{"formula": "cesium tin telluride CsSnTe₂", "sg": "P1̄", "xc": "a learned potential, on slabs that it relaxed and DFT didn't", "weighted surface energy ⟨γ⟩ from the Wulff construction (slabs optimised with an ML potential, not with DFT) [J m-2]": 0.18, "relative area of the predominant {hkl} family on the equilibrium crystal shape (ECS), from MLIP-optimized slabs without DFT reoptimization [%]": 34, "flatness of the equilibrium crystal shape from slabs relaxed with a machine-learning potential rather than DFT": 1.13, "elongation of the Wulff construction from slabs optimized with a machine learning interatomic potential but not with DFT": 1.3, "sphericity of the equilibrium crystal shape from slabs relaxed with a machine-learning potential rather than DFT": 0.86}
{"formula": "praseodymium rhodium mercury boride PrRh₄Hg₂B₂", "sg": "P6/mmm", "xc": "a learned potential, on slabs that it relaxed and DFT didn't", "weighted surface energy ⟨γ⟩ from the Wulff construction (slabs optimised with an ML potential, not with DFT) [J m-2]": 1.32, "relative area of the predominant {hkl} family on the equilibrium crystal shape (ECS), from MLIP-optimized slabs without DFT reoptimization [%]": 46, "flatness of the equilibrium crystal shape from slabs relaxed with a machine-learning potential rather than DFT": 1.92, "elongation of the Wulff construction from slabs optimized with a machine learning interatomic potential but not with DFT": 1, "sphericity of the equilibrium crystal shape from slabs relaxed with a machine-learning potential rather than DFT": 0.86}